DFT results

Formula & Space group & System & Functional & Remark & ΔE$_B$(Br 3d) relative to Br_O (q = +1) [eV] & Br 3d initial-state CLS vs. Br_O (q = +1) [eV] & Final-state screening term in ΔE$_B$(Br 3d) relative to Br_O(q = +1) [eV] \\
\hline
monoclinic hafnium(IV) oxide & No. 14 & Br replacing O (Br$_\text{O}$), charge -1, on the O site with 3 Hf at 2.04 to 2.14 Å, atom: Br with 4 Hf at 2.49 to 3.09 Å and 10 O at 2.60 to 3.20 Å, part of the defect & r2SCAN ΔSCF & such values missed their lab check, which had only other elements & -0.61 & -0.50 & -0.11 \\